Simulation summary

r2SCAN+rVV10//rev-vdW-DF2 run on reaction SiH2I2* → SiHI2* + H* on Si-terminated PtSi(011) (axes b < a < c) precovered with 3.8 CH3 per nm², periodic surface cell of 1.58 square nanometres (remark: the same calculation in rev-vdW-DF2 missed its lab check on clean surfaces' barriers) finished: forward barrier Ea,fwd, referenced to the adsorbed reactant = 0.20 eV, reverse barrier height, Eb,rev, from products at infinite separation on the surface = 1.85 eV
r2SCAN+rVV10//rev-vdW-DF2 run on the reaction Cu(P(CH3)3)(Cp)* → Cu(Cp)* + P(CH3)3* on Al-terminated θ-CuAl2(001) precovered with 2.7 CH3CH(CH2)CH3 per nm², 1.83 nm² cell (remark: the same calculation in rev-vdW-DF2 missed its lab check on clean surfaces' barriers; the surface itself rearranges; a bond is so stretched that an adsorbate may be little more than its pieces; the layer rearranges into a higher form than its reference, and a lower one may exist; the search may have missed a lower arrangement of the layer) finished: forward barrier Ea,fwd, referenced to the adsorbed reactant = 0.44 eV
optB88-vdW//rev-vdW-DF2 run on surface reaction WO(C6H6)_ads → WO_ads + C6H6_ads over W(110) (remark: the same calculation in rev-vdW-DF2 missed its lab check; an adsorbate's ring lies on the surface, and has nearly left its metal) finished: forward barrier Ea,fwd, referenced to the adsorbed reactant = 0.79 eV
RPBE//rev-vdW-DF2 run on the reaction Co(CO)(NO)* → Co(NO)* + CO* on Al/Co-terminated CoAl(110) precovered with 11.0 O per nm², 0.91 nm² cell (remark: the surface itself rearranges; the program warned about an electronic state) finished: forward barrier Ea,fwd, referenced to the adsorbed reactant = 0.34 eV
optB88-vdW//rev-vdW-DF2 run on Ta(CH3)3(NH3)Cl2* → Ta(CH3)3(NH2)Cl2* + H* on the N-terminated ε-TaN(10-11) surface (remark: the same calculation in rev-vdW-DF2 missed its lab check; the barrier may be far too high, as the path may not begin at the reactant's lowest pose; only an estimate, as no saddle converged; further bonds break past the saddle) finished: forward barrier Ea,fwd, referenced to the adsorbed reactant = 1.43 eV
optB88-vdW//rev-vdW-DF2 run on elementary step AlI3* → AlI2* + I* on the Al-terminated (110) surface of Al3Ta at a preadsorbed Al coverage of 17.2 nm⁻², periodic surface cell of 1.4 square nanometres (remark: the same calculation in rev-vdW-DF2 missed its lab check on clean surfaces' barriers) finished: forward barrier Ea,fwd, referenced to the adsorbed reactant = 0.08 eV, saddle-point energy with respect to the gaseous reactant = -1.58 eV, transition-state energy relative to that on the clean surface, both referenced to the gas phase = 0.74 eV
optB88-vdW//rev-vdW-DF2 run on the reaction AlH2(hfac)* → AlH(hfac)* + H* on Al/Cu-terminated η2-CuAl(001) (axes b < c < a), hfac: hexafluoroacetylacetonate (remark: the same calculation in rev-vdW-DF2 missed its lab check) finished: forward barrier Ea,fwd, referenced to the adsorbed reactant = 0.58 eV, saddle-point energy with respect to the gaseous reactant = -3.02 eV
RPBE//rev-vdW-DF2 run on Rh(acac)(CO)2(a) → Rh(acac)(CO)(a) + CO(a) over Rh(111) carrying a preadsorbed Zn layer of 15.9 per nm², 1.57 nm² cell, acac: acetylacetonate (remark: the reactant is unbound in this method, so this means little) finished: forward barrier Ea,fwd, referenced to the adsorbed reactant = 0.93 eV
r2SCAN+rVV10//rev-vdW-DF2 run on the reaction RhCl3* → RhCl2* + Cl* on Si-terminated MnP-type RhSi(011) (axes b < a < c) precovered with 20.2 Rh per nm², 1.58 nm² cell (remark: the same calculation in rev-vdW-DF2 missed its lab check on clean surfaces' barriers; an adsorbed state may be short-lived; it may split as it lands; the saddle is mainly another motion than the bond's breaking) finished: forward barrier Ea,fwd, referenced to the adsorbed reactant = 0.23 eV
r2SCAN+rVV10//rev-vdW-DF2 run on elementary step Ni(CH2CHCH2)(CH2CHCH)* + * → Ni(CH2CHCH2)* + CH2CHCH* on Al-terminated Ni2Al3(10-11) (remark: the same calculation in rev-vdW-DF2 missed its lab check; the saddle has no imaginary mode on a rigid slab; the barrier may be far too high, as the path may not begin at the reactant's lowest pose) finished: forward barrier Ea,fwd, referenced to the adsorbed reactant = 0.48 eV
rev-vdW-DF2 run on reaction N2H4* → NH2NH* + H* on Ir(111) precovered with 1.9 hfac per nm², 1.61 nm² cell, hfac: hexafluoroacetylacetonate (remark: this method missed its lab check on clean surfaces' barriers; the barrier may be too high, as the path starts above the reactants' lowest state) finished: forward barrier Ea,fwd, referenced to the adsorbed reactant = 1.16 eV, reverse barrier height, Eb,rev, from products at infinite separation on the surface = 1.06 eV
optB88-vdW//rev-vdW-DF2 run on decomposition of surface-bound CH3CH2OH to surface-bound CH2CH2OH and H on Ru(0001) with 4.9 coadsorbed C2H5 per nm², periodic surface cell of 1.02 square nanometres (remark: the same calculation in rev-vdW-DF2 missed its lab check on clean surfaces' barriers; the layer has a lower arrangement that the search missed; the search may have missed a lower arrangement of the layer) finished: forward barrier Ea,fwd, referenced to the adsorbed reactant = 1.06 eV, reverse barrier height, Eb,rev, from products at infinite separation on the surface = 0.86 eV, saddle-point energy with respect to the gaseous reactant = 0.36 eV, transition-state energy relative to that on the clean surface, both referenced to the gas phase = 0.53 eV
r2SCAN+rVV10//rev-vdW-DF2 run on IrCl(CO)3* → IrCl(CO)2* + CO* on C2H5-precovered (3.9 nm⁻²) Al/Ir-terminated IrAl(110), periodic surface cell of 1.02 square nanometres (remark: the same calculation in rev-vdW-DF2 missed its lab check on clean surfaces' barriers) finished: forward barrier Ea,fwd, referenced to the adsorbed reactant = 0.41 eV, transition-state energy relative to that on the clean surface, both referenced to the gas phase = 0.28 eV
rev-vdW-DF2 run on elementary step SiH2N(C(CH3)(NCH3))(CH3)* → SiH2* + Me-amd* on Ni/Si-terminated NiSi(010), axis setting b < a < c, Me-amd: N,N'-dimethylacetamidinate (remark: this method missed its lab check) finished: forward barrier Ea,fwd, referenced to the adsorbed reactant = 0.40 eV
r2SCAN+rVV10//rev-vdW-DF2 run on SiH4(ads) → SiH3(ads) + H(ads) on Si-terminated Mo3Si(110), CO-precovered at 3.0 nm⁻², periodic surface cell of 1.35 square nanometres (remark: the same calculation in rev-vdW-DF2 missed its lab check on clean surfaces' barriers) finished: forward barrier Ea,fwd, referenced to the adsorbed reactant = 0.22 eV, reverse barrier height, Eb,rev, from products at infinite separation on the surface = 0.16 eV, saddle-point energy with respect to the gaseous reactant = -1.29 eV, transition-state energy relative to that on the clean surface, both referenced to the gas phase = -0.01 eV
optB88-vdW//rev-vdW-DF2 run on reaction Si2Cl6* → 2 SiCl3* on Si-terminated NbSi2(10-12) precovered with 6.5 CH3 per nm², periodic surface cell of 1.53 square nanometres (remark: the same calculation in rev-vdW-DF2 missed its lab check on clean surfaces' barriers; the surface itself rearranges; the layer rearranges into a higher form than its reference, and a lower one may exist; may include a further rebuilding of the surface; further bonds break past the saddle) finished: forward barrier Ea,fwd, referenced to the adsorbed reactant = 1.72 eV
optB88-vdW//rev-vdW-DF2 run on the reaction Pt(CH2CHCH2)* → Pt(CH2CCH2)* + H* on Pt(111) (remark: the same calculation in rev-vdW-DF2 missed its lab check) finished: forward barrier Ea,fwd, referenced to the adsorbed reactant = 1.20 eV
RPBE//rev-vdW-DF2 run on reaction H2* → 2 H* on Al/Rh-terminated RhAl(110) precovered with 13.8 H per nm², periodic surface cell of 1.01 square nanometres (remark: getting through the layer probably has a higher barrier) finished: forward barrier Ea,fwd, referenced to the adsorbed reactant = 0.30 eV, reverse barrier height, Eb,rev, from products at infinite separation on the surface = 0.17 eV, saddle-point energy with respect to the gaseous reactant = 0.31 eV
r2SCAN+rVV10//rev-vdW-DF2 run on the reaction Zr(CH3O)(CH3)* → Zr(CH3O)* + CH3* on Si-terminated ZrSi2(021) (axes c < a < b) (remark: the same calculation in rev-vdW-DF2 missed its lab check) finished: forward barrier Ea,fwd, referenced to the adsorbed reactant = 0.26 eV
rev-vdW-DF2 run on the reaction Si2Cl6* → SiCl2SiCl3* + Cl* on Si-terminated CoSi2(111) precovered with 0.7 iPr-dad per nm², 1.49 nm² cell, iPr-dad: 1,4-diisopropyl-1,4-diazabutadiene (remark: this method missed its lab check on clean surfaces' barriers) finished: forward barrier Ea,fwd, referenced to the adsorbed reactant = 0.88 eV, saddle-point energy with respect to the gaseous reactant = 0.19 eV
rev-vdW-DF2 run on the reaction Zr(cyclo[C(CH2)CHCHCHCH])(CH3O)(MeCp)(CH3)* → Zr(CH3O)(MeCp)(CH3)* + cyclo[C(CH2)CHCHCHCH]* on Al-terminated D023-ZrAl3(110) (remark: this method missed its lab check; the saddle is mainly another motion than the bond's breaking) finished: forward barrier Ea,fwd, referenced to the adsorbed reactant = 1.17 eV
rev-vdW-DF2 run on bromine transfer from adsorbed SiBr2Cl to the Si-terminated HfSi(210) surface (b < c < a setting) to form adsorbed SiBrCl (remark: this method missed its lab check) finished: forward barrier Ea,fwd, referenced to the adsorbed reactant = 0.06 eV
r2SCAN+rVV10//rev-vdW-DF2 run on surface decomposition of SiCl2OH* to SiClOH* + Cl* on the Si termination of Mo5Si3(110) (remark: the same calculation in rev-vdW-DF2 missed its lab check) finished: forward barrier Ea,fwd, referenced to the adsorbed reactant = 0.58 eV
rev-vdW-DF2 run on fragmentation of surface-bound Al(CH3)3 into Al(CH3)2 and CH3 adsorbates on Al-terminated Al3Ti(110) after preadsorption of 8.6 × 10¹⁴ Br atoms/cm², periodic surface cell of 1.4 square nanometres (remark: this method missed its lab check on clean surfaces' barriers; the surface itself rearranges; the layer rearranges into a lower form than its reference; an adsorbed state may be short-lived; it may split as it lands; the layer has a lower arrangement that the search missed; counts from the reactant's rearranged layer; the top may be too high, as its layer is in a higher form than the reactant's; may include a further rebuilding of the surface) finished: forward barrier Ea,fwd, referenced to the adsorbed reactant = 0.70 eV
rev-vdW-DF2 run on reaction Ru(acac)(CO)* → Ru(CO)* + acac* on Al/Ru-terminated RuAl(110), acac: acetylacetonate (remark: this method missed its lab check; the saddle has no imaginary mode on a rigid slab) finished: forward barrier Ea,fwd, referenced to the adsorbed reactant = 0.76 eV
RPBE//rev-vdW-DF2 run on the reaction SiBrCl* → SiCl* + Br* on Mo/Si-terminated tetragonal MoSi2(110) finished: forward barrier Ea,fwd, referenced to the adsorbed reactant = 0.08 eV
optB88-vdW//rev-vdW-DF2 run on reaction Ni(CH2CHCH2)(Cp)* → Ni(CH2CHCH2)* + (Cp)* on Ni-terminated δ-Ni2Si(100) (axes b < a < c) precovered with 7.6 H per nm², periodic surface cell of 1.05 square nanometres (remark: the same calculation in rev-vdW-DF2 missed its lab check on clean surfaces' barriers; the layer rearranges into a higher form than its reference, and a lower one may exist; an adsorbate's ring lies on the surface, and has nearly left its metal) finished: forward barrier Ea,fwd, referenced to the adsorbed reactant = 0.03 eV
rev-vdW-DF2 run on breakdown of Hf(NH3)Br already adsorbed on Hf/N-terminated HfN(100) into HfBr* and NH3* (remark: this method missed its lab check) finished: forward barrier Ea,fwd, referenced to the adsorbed reactant = 0.79 eV
rev-vdW-DF2 run on the reaction cyclo[CCCHCHCH]* → CCHCHCHC* on Mo(110) precovered with 10.7 O per nm², 1.12 nm² cell (remark: this method missed its lab check on clean surfaces' barriers; the layer has a lower arrangement that the search missed) finished: forward barrier Ea,fwd, referenced to the adsorbed reactant = 0.72 eV, transition-state energy relative to that on the clean surface, both referenced to the gas phase = 0.89 eV
RPBE//rev-vdW-DF2 run on SiHCl3* dissociation into SiHCl2* and Cl* on Si-terminated C54 TiSi2(111) with 8.8 Si adatoms per nm², periodic surface cell of 1.36 square nanometres (remark: the reactant is unbound in this method, so this means little) finished: forward barrier Ea,fwd, referenced to the adsorbed reactant = 1.14 eV
rev-vdW-DF2 run on the reaction CH3CHCH2* → CH3CHCH* + H* on Si/Ti-terminated Ti5Si3(0001) (remark: this method missed its lab check; the program warned about an electronic state) finished: forward barrier Ea,fwd, referenced to the adsorbed reactant = 0.65 eV, saddle-point energy with respect to the gaseous reactant = -1.21 eV